First-principles data

We ran r²SCAN on an O atom (neighbours Ga at 1.84 Å (which has 4 O), Zn at 1.98 Å (4 O), In at 2.11 Å (5 O); 3.14 Å from the defect) at an O vacancy (charge +2; the missing O was bonded to 2 In and 1 Ga; nearest metals In at 2.2 Å, Ga at 2.3 Å, Zn at 2.8 Å and In at 3.3 Å) in InGaZnO₄ in a low-density amorphous state at 4.75 g/cm³ (remark: not checked against measurements; a learned potential made the glass; includes a lasting rearrangement of the glass; without the cell's charged background, about 0.2 eV higher per unit of positive charge; with the core hole its sign may differ) and found that its ΔE_B(O 1s, initial state) with respect to the pristine-film O average is 0.11 eV and its defect-induced initial-state shift in the O 1s binding energy of the same atom is 0.72 eV.
We ran r²SCAN on an O atom (bonded to 1 In and 3 Zn; to 2 In and 3 Zn without the defect; 2.41 Å from the defect) at an O vacancy (charge +2; the missing O was bonded to 2 In and 2 Zn; nearest metals Zn at 2.1 Å, In at 2.3 Å, In at 2.5 Å, Zn at 3.0 Å and Zn at 3.1 Å) in amorphous In-Zn-O with In:Zn = 1:1 (remark: not checked against measurements; a learned potential made the glass; without the cell's charged background, about 0.2 eV higher per unit of positive charge; with the core hole its sign may differ) and found that its ΔE_B(O 1s, initial state) with respect to the pristine-film O average is 0.40 eV and its defect-induced initial-state shift in the O 1s binding energy of the same atom is 0.35 eV.